When In substituting for Sn (site 2 of 4) in monoclinic Sn2Si2Ge3 (Cm) (1 in 12) is calculated with HSE06 hybrid DFT, the calculated gap between filled and empty levels is 0.000 eV. When a neutral Te interstitial in HgZnTe2 (C222) (24-atom cell) is calculated with HSE06 hybrid DFT (remark: doubtful: the cell may not be fully relaxed), the calculated gap between filled and empty levels is 0.166 eV. When Sr substituting for Rb in rhombohedral RbNa2Au3Bi2 (R-3m) (1 in 4) is calculated with DFT (PBEsol), the calculated gap between filled and empty levels is 0.000 eV. When a neutral Rb vacancy in Rb2VF4 (I4/mmm) (28-atom cell) is calculated with DD-PBE0, the calculated gap between filled and empty levels is 1.740 eV, the net spin moment of the cell is 1 μB and the largest spin moment on one atom is 2.412 μB.